Simulation summary

| compound | space group | case | functional | remark | result |
|---|---|---|---|---|---|
| orthorhombic silicon diphosphide | Pbam | S_{P}, site multiplicity 4, Wyckoff letter h, frac. coords 0.04 0.88 0.5 | r²SCAN+rVV10 with HSE06 band edges | - | (+1/0) defect level above the top of the valence band 1.82 eV; (+1/0) defect level below the bottom of the conduction band 0.05 eV |
| BaCa2Si3O9 | P-1 | P on Si's site, site 2i at 0.23 0.74 0.48 | r²SCAN with HSE06 band edges | - | (+1/−1) defect level above the top of the valence band 4.70 eV; (+1/−1) defect level below the bottom of the conduction band 1.81 eV |
| Sr3Al3Ge2SbO14 | P321 | Mg_{Al} | r²SCAN with HSE06 band edges | further charges may be stable | (0/−1) defect level above the top of the valence band 1.78 eV; (0/−1) defect level below the bottom of the conduction band 3.69 eV |
| rutile germanium dioxide | - | V_{Ge}-V_{O} complex | r²SCAN | the host may rearrange around v_Ge–v_O(+1); v_Ge–v_O can rearrange into a lower defect | (+1/−1) defect level above the top of the valence band 0.23 eV |
| Cu2GaAlSe2S2 | C2 | F on Se's site | r²SCAN with HSE06 band edges | further charges may be stable | (+1/−1) defect level above the top of the valence band 1.09 eV; (+1/−1) defect level below the bottom of the conduction band 1.08 eV |
| Tl2GeSe3 | P-1 | N_{Se}, on the 2i (0.22, 0.97, 0.49) site | r²SCAN+rVV10 with HSE06 band edges | further charges may be stable | (0/−1) defect level above the top of the valence band 0.09 eV; (0/−1) defect level below the bottom of the conduction band 1.51 eV |
| Na8Ga2O7 | P2_1/c | Ga_{i} | HSE06 | further charges may be stable | (+3/+1) defect level above the top of the valence band 2.70 eV; (+3/+1) defect level below the bottom of the conduction band 1.28 eV; (+1/0) defect level above the top of the valence band 3.90 eV; (+1/0) defect level below the bottom of the conduction band 0.07 eV |
| HfO2 | Pca21 | Mg on Hf's site | HSE06 | the host may rearrange around Mg_Hf(+1); the host may rearrange around Mg_Hf(0) | (+1/0) defect level above the top of the valence band 0.76 eV; (+1/0) defect level below the bottom of the conduction band 5.32 eV |